## low-density amorphous InGaZnO4 (5.24 g/cm³), O atom (bonded to 2 In, 1 Ga and 1 Zn at 1.89 to 2.31 Å), defect-free, quenched sample 7
DFT (r2SCAN) results
remark: such values missed their lab check; a learned potential made the glass; the sign means little, as η is near 1
quadrupole coupling C_Q of ¹⁷O: -2.03 MHz
field-gradient asymmetry η: 0.97

## amorphous In-Zn oxide (In:Zn = 1:1), O atom (bonded to 3 In and 1 Zn; 3.42 Å from the defect) at an O vacancy holding one H (charge -1; as H on metal; the missing O was bonded to 3 In and 1 Zn; nearest metals In at 1.7 Å, In at 2.3 Å, In at 2.5 Å, In at 2.5 Å and Zn at 3.5 Å)
HSE06 on r2SCAN geometries results
remark: such values missed their lab check; a learned potential made the glass; it may ionize in a larger cell; metals trap two of the electrons, and in HSE06 such forms are almost never as stable as charge +1
quadrupole coupling C_Q of ¹⁷O: -1.47 MHz

## amorphous indium gallium zinc oxide with an atomic ratio of In:Ga:Zn = 2:1:2, O atom (bonded to 3 In and 1 Zn at 2.03 to 2.27 Å), defect-free, quenched sample 4
LAK on r2SCAN geometries results
remark: such values missed their lab check; a learned potential made the glass
quadrupole coupling C_Q of ¹⁷O: -2.95 MHz

## amorphous ternary oxide containing indium and zinc in a mole ratio of 1 to 3, O atom (bonded to 1 In and 3 Zn; 2.75 Å from the defect) at an O vacancy holding two H (charge 0; as two H on metals; the missing O was bonded to 1 In and 3 Zn; nearest metals Zn at 1.9 Å, Zn at 2.1 Å, Zn at 2.2 Å, In at 2.3 Å and Zn at 3.0 Å)
HSE06 on r2SCAN geometries results
remark: such values missed their lab check; a learned potential made the glass
quadrupole coupling C_Q of ¹⁷O: 3.00 MHz

## amorphous indium gallium zinc oxide with an atomic ratio of In:Ga:Zn = 1:2:1, O atom (bonded to 2 Ga and 1 Zn; 2.93 Å from the defect) at an O vacancy (charge +2; the missing O was bonded to 1 In, 2 Ga and 1 Zn; nearest metals Ga at 2.4 Å, Zn at 2.5 Å, In at 2.5 Å, Ga at 2.8 Å and Ga at 3.6 Å)
DFT (r2SCAN) results
remark: such values missed their lab check; a learned potential made the glass
quadrupole coupling C_Q of ¹⁷O: 4.48 MHz
field-gradient asymmetry η: 0.56

## amorphous In-Ga oxide (In:Ga = 1:5), O atom (bonded to 3 Ga; 2.59 Å from the defect) at an O vacancy holding one H (charge +1; as H on metal; the missing O was bonded to 3 Ga; nearest metals Ga at 1.9 Å, Ga at 2.1 Å, Ga at 2.3 Å, In at 3.0 Å and Ga at 3.4 Å)
HSE06 on r2SCAN geometries results
remark: such values missed their lab check; a learned potential made the glass
quadrupole coupling C_Q of ¹⁷O: 6.36 MHz

## amorphous indium gallium zinc oxide with an atomic ratio of In:Ga:Zn = 4:2:3, O atom (bonded to 2 In and 1 Ga; 3.84 Å from the defect) at interstitial H (charge -1; as a hydroxyl; nearest metals Zn at 2.7 Å, Ga at 2.7 Å, Zn at 2.7 Å, In at 2.8 Å and In at 3.0 Å)
DFT (r2SCAN) results
remark: such values missed their lab check; a learned potential made the glass; metals trap two of the electrons, and in HSE06 such forms are almost never as stable as charge +1; includes a lasting rearrangement of the glass
quadrupole coupling C_Q of ¹⁷O: 3.53 MHz
field-gradient asymmetry η: 0.52

## amorphous indium gallium zinc oxide with an atomic ratio of In:Ga:Zn = 2:2:1, O atom (bonded to 2 In, 1 Ga and 1 Zn at 1.93 to 2.22 Å), defect-free, quenched sample 4
LAK on r2SCAN geometries results
remark: such values missed their lab check; a learned potential made the glass
quadrupole coupling C_Q of ¹⁷O: 2.90 MHz